DFT-r2SCAN run on NiC2N4H2 (nickel(II) bis(hydrogencyanamide)) [Pnnm] finished: Curie temp. = 40 K, Dsw = 41 meV Å², Aex = 0.37 pJ/m
DFT-r2SCAN run on inverse spinel diiron nickel tetraoxide [Imma] finished: Curie temp. = 779 K, magnetic ordering temperature in the mean-field approximation = 1040 K, θCW = -1080 K, magnon bandwidth W = 162 meV, Dsw = 1330 meV Å², Aex = 15 pJ/m [experimental value: NiFe2O4 (Fd-3m): Curie temperature 868 K (ferrimagnetic)]